Simulation summary

AgSbTe (Pnma), (100) surface | r²SCAN+rVV10 | work function 4.51 eV
scandium iron boride (Sc3Fe7B2) (No. 166), (0001) face | r2SCAN | work function 3.08 eV
C49-titanium disilicide(151) | r2SCAN | work function 4.37 eV [measured: TiSi2 (Fddd): work function 3.95 eV]
Mn2Pd3 (Cmmm), (401) surface | r2SCAN | work function 4.19 eV
C36 HfZn2(11-20) | r2SCAN | work function 4.36 eV
intermetallic Mo3Ir(221) (No. 223) | LDA | work function 4.65 eV
Sc4GeN3(10-12) (No. 194) | r²SCAN+rVV10 | work function 3.15 eV
YMn2B6 (Immm), (130) surface | r2SCAN | work function 3.97 eV
orthorhombic triiron boride(201) (No. 62) | r2SCAN | work function 4.56 eV
FeB-type thorium monosilicide(010) | PBEsol | work function 3.07 eV
intermetallic W7Mo(01-15) (No. 166) | r2SCAN | work function 4.27 eV
platinum silicide (Pt6Si5) (No. 11), (115) face | r2SCAN | work function 5.02 eV